Calculated properties

Task: estimate the HSE06 result for the (100) surface plane of ZrTiSn intermetallic in I4/mmm, No. 139 (5.9 Å thin film).
Answer: calculated energy band gap 0.00 eV

Task: estimate the HSE06 result for a (11-20) slab of lanthanum scandium phosphide LaScP$_2$ (film thickness ~12 Å, plane indexed on the ordered lattice).
Answer: calculated energy band gap 0.00 eV